Calculated properties

BrFeI2 [Imm2, no. 44] by r2SCAN+U+rVV10 -> hole mass (along a) 0.26 m_e, hole mass (along b) 20 m_e
LiNO2·H2O [P2_1/c, no. 14] by r2SCAN+rVV10 -> hole mass (normal to the ab plane) 3.6 m_e, hole mass (along a) 14 m_e, hole mass (along b) 29 m_e
GdP2RbS6 [P-1, no. 2] by r2SCAN+rVV10 -> hole mass (at 21° from [111]) 0.88 m_e, hole mass (at 23° from c) 1.4 m_e, hole mass (at 11° from [1−10]) 3.9 m_e
GeS3Tl2 [P-1, no. 2] by r2SCAN+rVV10 -> hole mass (at 9° from a) 0.50 m_e, hole mass (at 19° from [10−1]) 0.76 m_e, hole mass (at 9° from the normal to the ac plane) 3.6 m_e
AgF6Ni [R-3, no. 148] by r2SCAN+U -> hole mass (in the ab plane) 1.6 m_e
NaMnCl4 [C2/c] by r2SCAN+U+rVV10 -> hole mass (along b) 3.2 m_e, hole mass (at 5° from c) 4.5 m_e, hole mass (at 5° from the normal to the bc plane) 31 m_e
NaPuRbS3 [P2_1/m, no. 11] by r2SCAN+rVV10 -> hole mass (along b) 0.37 m_e, hole mass (along c) 6.5 m_e, hole mass (along a) 9.8 m_e
C4H2O3 [P2_12_12_1, no. 19] by r2SCAN+rVV10 -> hole mass (along c) 1.9 m_e, hole mass (along a) 10 m_e, hole mass (along b) 15 m_e
Ag2Cl8NaU [P-1, no. 2] by r2SCAN+U -> hole mass (at 9° from the normal to the ab plane) 20 m_e, hole mass (at 13° from b) 42 m_e
Nd2Rb2S6U [C2/m, no. 12] by r2SCAN+rVV10 -> hole mass (along b) 9.6 m_e, hole mass (along a) 24 m_e
C12H12CuN4O4 [C2/c, no. 15] by r2SCAN+rVV10 -> hole mass (along c) 1.4 m_e
H2O6P2Pa [P-3m1, no. 164] by r2SCAN+rVV10 -> hole mass (along c) 34 m_e
PbRa3S4 [Pmmm, no. 47] by r2SCAN+rVV10 -> hole mass (along b) 0.48 m_e, hole mass (along c) 0.97 m_e, hole mass (along a) 1.4 m_e
MgCoP2O7 (magnesium cobalt pyrophosphate) [P-1, no. 2] by r2SCAN+U -> hole mass (at 6° from the normal to the ac plane) 6.8 m_e, hole mass (along [101]) 32 m_e
Y2TeO6 [P21/c] by DFT (r2SCAN) -> hole mass (at 19° from [101]) 4.5 m_e, hole mass (along b) 5.2 m_e, hole mass (at 14° from [10−1]) 19 m_e
C8H5N4NaO4 [P-1, no. 2] by r2SCAN+rVV10 -> hole mass (at 16° from a) 8.1 m_e, hole mass (at 8° from [101]) 39 m_e
MgNa2O6Pb2 [C2/m, no. 12] by DFT (r2SCAN) -> hole mass (along b) 2.5 m_e, hole mass (at 7° from [101]) 4.7 m_e, hole mass (at 5° from [10−1]) 13 m_e
Sn4SrTe6 [P1, no. 1] by r2SCAN+rVV10 -> hole mass (at 10° from the normal to the bc plane) 0.29 m_e, hole mass (at 26° from [01−1]) 0.84 m_e, hole mass (at 5° from [011]) 0.93 m_e
Ba2S4Sn [P2_1/c, no. 14] by r2SCAN+rVV10 -> hole mass (along b) 2.5 m_e, hole mass (at 7° from a) 3.4 m_e, hole mass (at 7° from the normal to the ab plane) 14 m_e
AuO3Se [P-1, no. 2] by r2SCAN+rVV10 -> hole mass (at 5° from [110]) 0.39 m_e, hole mass (at 16° from [1−10]) 1.4 m_e, hole mass (at 4° from the normal to the ab plane) 17 m_e
C4HgMnN4Se4 [I-4, no. 82] by DFT (r2SCAN) -> hole mass (in the ab plane) 5.6 m_e, hole mass (along c) 2.9 m_e
Cl6InTl2Y [R3, no. 146] by r2SCAN+rVV10 -> hole mass (in the ab plane) 2.9 m_e, hole mass (along c) 5.4 m_e
Hf2N2O [P1, no. 1] by DFT (r2SCAN) -> hole mass (at 5° from [101]) 1.2 m_e, hole mass (at 14° from [011]) 2.5 m_e, hole mass (at 14° from [110]) 4.2 m_e
CrNa6P4 [P6_3mc, no. 186] by DFT (r2SCAN) -> hole mass (in the ab plane) 2.1 m_e, hole mass (along c) 1.9 m_e